c-BN, native N interstitial, charge +1, spin 1, about D2d symmetry, nucleus: B with 4 N at 1.55 to 1.56 Å, 6.04 Å from the atom with the most spin, mean of 8 alike; r2SCAN on HSE06 geometries (remark: in a test radical the isotropic part was over 25% off the all-electron value); ¹¹B Fermi contact term A_iso 1.09 MHz; A_dip(¹¹B) (A∥ = A_iso + 2A_dip) 0.08 MHz